Calculated properties

| Formula | Space group | Case | Functional | Static dielectric constant ε0 |
|---|---|---|---|---|
| Al4CO4 | Cmc21, No. 36 | uniaxial [010] strain of +2%, laterally clamped | DFT-r2SCAN | 6.0 |